Calculated properties

Mg diffusion along the coincidence interface of Rh(111) with Al-terminated α-Al2O3(0001), matched at 3:1 surface cells, rotated by 30°, Al2O3 strained by -2.2% and -2.2% by RPBE (remark: the same calculation in r2SCAN missed its lab check; an idealized interface; the cell's two interfaces act on each other across the thin layer) => relative energy of substitutional Mg, referenced to the most stable Mg state there 0.11 eV, excess energy of the Mg_Rh–V_Rh defect complex over the most favorable Mg state there 0.00 eV, relative energy of the Mg interstitial or interstitialcy, referenced to the most stable Mg state there 0.98 eV
NH2N* → NHN* + H* on Ir(100) by r²SCAN+rVV10//rev-vdW-DF2 (remark: the same calculation in rev-vdW-DF2 missed its lab check) => energy barrier for the surface reaction from the adsorbed initial state 0.87 eV
the reaction Ni(EtCp)2* → Ni(cyclo[C(CHCH3)CHCHCHCH])(EtCp)* + H* on Ni/Si-terminated NiSi(111) precovered with 2.6 Si per nm², 1.54 nm² cell by harmonic transition-state theory on rev-vdW-DF2 (remark: this method missed its lab check on clean surfaces' barriers; may be too fast, as any rise to the separated fragments isn't counted) => log10 of the forward rate constant in s⁻¹ at 200 °C 3.9, log10 of the forward rate constant in s⁻¹ at 300 °C 5.6, log10 of the forward rate constant in s⁻¹ at 400 °C 6.9, log10 of the fraction of gas-phase collisions with the surface that lead to reaction at 300 °C -0.1
wurtzite ZnO (space group P63mc), Al on Zn's site next to Cu on Zn's site, charge 0, atom: O with 1 Al at 1.75 Å and 2 Zn at 1.96 to 1.97 Å, 1.7 Å from the defect by r²SCAN ΔSCF (remark: such values missed their lab check) => O 1s core-level shift (CLS) referenced to the ideal bulk crystal -0.10 eV, initial-state contribution to the O 1s core-level shift relative to the perfect crystal -0.35 eV, final-state relaxation contribution to the O 1s BE shift from the perfect-lattice value 0.25 eV
polar orthorhombic HfO2 (space group 29) with cation-site Tb at 6.25% and compensating O vacancies on 1.56% of the O sublattice, stress-free, one quasi-random Hf30Tb2O63 cell, uniform polarization reversal with the polar and spacer layers swapping roles by PBEsol (remark: not checked against measurements) => ΔE(reversed − initial), same dopant site occupancy 17.5 meV per formula unit, Ps along c (ΔP/2) 49.1 μC/cm2
amorphous In-Zn-O with In:Zn = 1:3, O atom (bonded to 1 In and 3 Zn; 3.49 Å from the defect) at an O vacancy (charge 0; the missing O was bonded to 2 In and 1 Zn; nearest metals In at 2.0 Å, In at 2.1 Å, Zn at 2.6 Å, Zn at 2.8 Å and Zn at 3.4 Å) by HSE06 on r²SCAN geometries (remark: such values missed their lab check; a learned potential made the glass; it may ionize in a larger cell; the sign means little, as η is near 1) => NQCC C_Q for ¹⁷O -2.49 MHz
polar orthorhombic (Pca21) Hf0.5Zr0.5O2 with Ca on 6.25% of the cation sites and Ta on 12.5% of the cation sites, stress-free, one quasi-random Hf13Zr13Ta4Ca2O64 cell, uniform polarization reversal with oxygen crossing the cation planes, through Pbcm by HSE06 on r²SCAN+rVV10 geometries (remark: not checked against measurements) => ferroelectric switching energy barrier 171.7 meV per formula unit
AlOs (space group #221), vanadium diffusing by the vacancy mechanism, on Al's site, paired with a vacancy of Al by RPBE on r²SCAN geometries (remark: the same calculation in r2SCAN missed its lab check; a lower, disordered structure isn't counted) => Q at fixed vacancy concentration 4.35 eV